First-principles data

crystal	symmetry	case	method	remark	result
amorphous indium gallium zinc oxide with an atomic ratio of In:Ga:Zn = 2:3:1	-	O atom (bonded to 1 In and 2 Ga at 1.84 to 2.14 Å), defect-free quenched configuration #8	LAK on r²SCAN geometries	such values missed their lab check; a learned potential made the glass	¹⁷O C_Q 5.04 MHz
Mo	Im-3m	ordered alloy with Y on 1 of 16 Mo sites, Mo15Y (Pm-3m), neutral cell, [100] uniaxial tension with lateral and shear stresses relaxed	DFT-PBEsol	not checked against measurements; earlier instabilities weren't tested	ideal tensile strength (first maximum of the true stress) 24.6 GPa; engineering tensile strain at peak stress 12.5 %; Δσ_ideal/σ_ideal(pure host) -18.4 %
β-Si3N4	-	nearest-neighbor Hf(Si)–Mg(Si) pair, spin-polarized, total moment 0 μB at charge state 0 and 1 μB at charge state -1	hybrid DFT (HSE06)	from an extrapolated curve; such values missed their lab check	reorganization energy in charge state 0, from the optimized geometry of charge state -1 1.59 eV
rock salt MgO	-	Hg(Mg) center, spin-polarized, total moment 1 μB at charge state -1 and 0 μB at charge state -2	HISS	such values missed their lab check	reorganization energy in charge state -1, from the optimized geometry of charge state -2 1.26 eV; dimensionless Huang–Rhys coupling constant S for the defect relaxing in charge state -1 from its charge -2 geometry 17; effective mode energy in charge state -1, one-dimensional -1/-2 configuration coordinate 66 meV; reorganization energy in charge state -2, from the optimized geometry of charge state -1 1.21 eV; dimensionless Huang–Rhys coupling constant S for the defect relaxing in charge state -2 from its charge -1 geometry 17; effective mode energy in charge state -2, one-dimensional -1/-2 configuration coordinate 66 meV
Ge(100)-2×1 fully covered by Cl-Ge-Ge-Cl dimers	-	recoil ejection of GeCl from the surface, whole-group kick to GeCl, θ = 50° from the outward normal, φ random over open azimuths, E_recoil = 10.4 eV, 3 Ge-Ge bonds to the surface, Ge 2.03 Å below the top atom, A = 1.28 nm², T = 0 K, one run	r²SCAN molecular dynamics	-	mag. moment on the GeCl (atomic spheres, 148.96 fs) 0.00 Bohr magnetons; mag. moment on the GeCl (atomic spheres, 174.03 fs) 0.00 Bohr magnetons; mag. moment on the GeCl (atomic spheres, 203.47 fs) 0.00 Bohr magnetons; mag. moment on the GeCl (atomic spheres, 243.37 fs) 0.22 Bohr magnetons; mag. moment on the GeCl (atomic spheres, 288.73 fs) 0.29 Bohr magnetons
hydroxylated (101) face of α-cristobalite (SiO2) bearing 4.9 Q³ silanols per nm²	-	etch step (*O)SiCl3 + HCl(g) → *OH + SiCl4(g) (HCl breaking the last Si-O back bond; once the site has reacted with 2 HCl), 1.63 nm² surface cell	transition-state theory on HSE06-D3(BJ)//r²SCAN+rVV10	r2SCAN+rVV10 missed its lab check on barriers	log10 of the reaction rate per free site in s⁻¹ from the gas phase at 1 Torr and 25 °C -22.6; log10 of the reaction rate per free site in s⁻¹ from the gas phase at 1 Torr and 250 °C -12.0; log10 of the reaction rate per free site in s⁻¹ from the gas phase at 1 Torr and 600 °C -6.3; common logarithm of the rate coefficient in s⁻¹ for crossing the barrier from the adsorbed state at 25 °C -20.7; common logarithm of the rate coefficient in s⁻¹ for crossing the barrier from the adsorbed state at 250 °C -6.8; common logarithm of the rate coefficient in s⁻¹ for crossing the barrier from the adsorbed state at 600 °C 0.6
amorphous In-Ga-Zn oxide (In:Ga:Zn = 2:1:1)	-	O atom (neighbours Ga at 1.83 Å (which has 4 O), Zn at 1.94 Å (4 O), In at 2.11 Å (5 O); 3.02 Å from the defect) at an O vacancy (charge +2; the missing O was bonded to 1 In, 2 Ga and 1 Zn; nearest metals Ga at 2.1 Å, Ga at 2.3 Å, In at 2.7 Å, Ga at 3.0 Å and Zn at 3.0 Å)	HSE06 ΔSCF on r²SCAN geometries	not checked against measurements; a learned potential made the glass; includes a lasting rearrangement of the glass; without the cell's charged background, about 0.2 eV higher per unit of positive charge	O 1s BE shift vs. mean O BE of the defect-free film 0.35 eV
gaseous Hf(MeCp)2Me(OMe)	-	name: methoxo(methyl)bis(methylcyclopentadienyl)hafnium	binary-encounter-Bethe (BEB) theory on G0W0 levels//ωB97X-D3(BJ)	not checked against measurements	electron-impact total ionization cross section (TICS) at 10 eV 1.29 Å²; electron-impact total ionization cross section (TICS) at 12 eV 3.48 Å²; electron-impact total ionization cross section (TICS) at 15 eV 8.24 Å²; electron-impact total ionization cross section (TICS) at 20 eV 17.8 Å²; electron-impact total ionization cross section (TICS) at 30 eV 31.3 Å²; electron-impact total ionization cross section (TICS) at 50 eV 41.8 Å²